* Nb3 W5 in C2, No. 5: OFR2 density of states N(E) averaged over approximately E_F ± 0.2 eV 0.482 states/eV per atom
* As1 Ba1 Bi1 Mn2 in I4mm, No. 107: r2SCAN (remark: not the ground state; doubtful: it relaxed to a cell whose proportions differ from the given one's by over 8%) density of states N(E) averaged over approximately E_F ± 0.2 eV 0.488 states/eV per atom, spin polarisation in the vicinity of the Fermi level -27.69 %, G_Hill 19.35 GPa, Young's modulus (Voigt–Reuss–Hill average) 49.78 GPa, elastic constant C11 73.15 GPa, elastic constant C12 16.87 GPa
* Sn5GeSi3C in Cm, at 1.5 GPa: SG4 density of states N(E) averaged over approximately E_F ± 0.2 eV 0.068 states/eV per atom
* Hf3SnH in Pm-3m: r2SCAN+SOC density of states N(E) averaged over approximately E_F ± 0.2 eV 0.784 states/eV per atom
* Ag1 Ga1 Ti1 Zn1 in P4mm, No. 99: GAM density of states N(E) averaged over approximately E_F ± 0.2 eV 0.501 states/eV per atom, average band velocity magnitude at E_F 4.008 10⁵ m/s
* Al1 C2 Hf4 Zn1 in P-6m2, No. 187: HSE06 density of states N(E) averaged over approximately E_F ± 0.2 eV 0.355 states/eV per atom
* Ag1 Al2 Ti1 in P-6m2, No. 187: HSE06 density of states N(E) averaged over approximately E_F ± 0.2 eV 0.367 states/eV per atom, average band velocity magnitude at E_F 4.762 10⁵ m/s
* Al1 Mn1 W1 in I4mm, No. 107, at the lattice parameters of CrMnAl: r2SCAN density of states N(E) averaged over approximately E_F ± 0.2 eV 0.388 states/eV per atom, average band velocity magnitude at E_F 3.949 10⁵ m/s
* Au1 Li3 in Pm-3m, No. 221: LDA density of states N(E) averaged over approximately E_F ± 0.2 eV 0.332 states/eV per atom
* Ti2W in I4/mmm: HISS density of states N(E) averaged over approximately E_F ± 0.2 eV 1.016 states/eV per atom, average band velocity magnitude at E_F 3.001 10⁵ m/s
* WGe2 (tungsten digermanide) in I4/mmm, No. 139, biaxial ε_∥ = +1%, (001) plane: r2SCAN density of states N(E) averaged over approximately E_F ± 0.2 eV 0.196 states/eV per atom, average band velocity magnitude at E_F 4.510 10⁵ m/s, strain energy 3.855 meV per atom, average of the two in-plane principal stresses (tension taken as positive) 4.110 GPa
* Mg2 Sr1 Zn2 in C2/m, No. 12: LDA density of states N(E) averaged over approximately E_F ± 0.2 eV 0.627 states/eV per atom
* Hf1 S2 Se2 Sn1 in Cm, No. 8: GAM density of states N(E) averaged over approximately E_F ± 0.2 eV 0.106 states/eV per atom
* Hg1 Mo1 Ru1 in I4mm, No. 107: HSE06 density of states N(E) averaged over approximately E_F ± 0.2 eV 0.579 states/eV per atom, average band velocity magnitude at E_F 4.911 10⁵ m/s, G_Hill 80.47 GPa, Young's modulus (Voigt–Reuss–Hill average) 207.0 GPa, elastic constant C11 306.1 GPa, elastic constant C12 77.81 GPa
* Ti4SiGe3 in Cm, on the lattice of Sn4SiGe3: AM05 density of states N(E) averaged over approximately E_F ± 0.2 eV 1.066 states/eV per atom, spin polarisation in the vicinity of the Fermi level -0.89 %, largest local spin magnetic moment μ_spin 0.492 Bohr magnetons
* B1 Nb2 Ru6 in Fm-3m, No. 225: rVV10 density of states N(E) averaged over approximately E_F ± 0.2 eV 0.740 states/eV per atom